{"formula": "polar orthorhombic (Pca21) Hf0.5Zr0.5O2 with Sr on 3.12% of the cation sites and compensating vacancies on 1.56% of the O sites", "case": "(001) film at +2% biaxial strain, one quasi-random Zr16Hf15SrO63 cell, uniform polarization reversal with the polar and spacer layers swapping roles", "xc": "r2SCAN+rVV10", "mean travel of the anions relative to the cations [Å]": 0.491, "effective charge of an anion over its travel [e]": -1.88}
{"formula": "polar orthorhombic (Pca21) Hf0.5Zr0.5O2 with Mg on 6.25% of the cation sites and compensating vacancies on 3.12% of the O sites", "case": "(111) film with εxx = εyy = 0% in the film plane, one Hf15Zr15Mg2O62 SQS supercell, homogeneous reversal, former spacer layers carrying the polarization afterwards and former polar layers acting as spacers", "xc": "r2SCAN+rVV10", "mean travel of the anions relative to the cations [Å]": 0.491, "effective charge of an anion over its travel [e]": -1.97}
{"formula": "orthorhombic Pca2₁ ZrO2", "case": "(011) orientation, +3% biaxial strain, uniform P reversal, polar ↔ spacer layer exchange", "xc": "r2SCAN+rVV10", "mean travel of the anions relative to the cations [Å]": 0.496, "effective charge of an anion over its travel [e]": -1.92}
{"formula": "polar orthorhombic (space group No. 29) Hf0.5Zr0.5O2 co-substituted with La (3.12% of cation sites) and Gd (3.12% of cation sites) plus compensating O-site vacancies (1.56% of O sites)", "case": "zero pressure, single Hf15Zr15LaGdO63 SQS realization, uniform (no nucleation or domain walls) switching through the tetragonal phase", "xc": "r2SCAN+rVV10", "mean travel of the anions relative to the cations [Å]": 0.528, "effective charge of an anion over its travel [e]": -1.96}
{"formula": "indium- and yttrium-codoped wurtzite AlN, with 12.5% and 12.5% of cation sites occupied, respectively", "case": "0 GPa, one Al36In6Y6N48 quasirandom supercell, spatially uniform +P to −P switching through P6_3/mmc", "xc": "r2SCAN+rVV10", "mean travel of the anions relative to the cations [Å]": 1.187, "effective charge of an anion over its travel [e]": -2.98}
{"formula": "polar Pca2₁ phase of Hf0.5Zr0.5O2 with 12.5 cat.% Ti", "case": "biaxially strained (+2%) (111) film, single Hf14Zr14Ti4O64 SQS, coherent polarization reversal, O-crossing path through Pbcm (cation planes traversed)", "xc": "r2SCAN+rVV10", "mean travel of the anions relative to the cations [Å]": 0.833, "effective charge of an anion over its travel [e]": -2.05}
{"formula": "wurtzite AlN with Li on 4.17% of the cation sites and Ta on 4.17% of the cation sites", "case": "stress-free, one quasi-random Al44Li2Ta2N48 cell, uniform polarization reversal through the layered hexagonal structure", "xc": "r2SCAN+rVV10", "mean travel of the anions relative to the cations [Å]": 1.155, "effective charge of an anion over its travel [e]": -2.98}
{"formula": "orthorhombic (oIII, Pca2_1) ZrO2 with 1.56% of its oxygen sites left vacant without charge compensation", "case": "(111) film strained +2% biaxially, Zr32O63 model cell, polarization reversed uniformly by way of the tetragonal structure", "xc": "r2SCAN+rVV10", "mean travel of the anions relative to the cations [Å]": 0.544, "effective charge of an anion over its travel [e]": -1.96}